Crystal  Space group  Theory  Magnetic moment per atom [μB per atom]
nickel orthotellurate  R3  HSEsol  0.2
Ru-Co compound Ru₇Co  Pmmm  DFT-PBEsol  0.2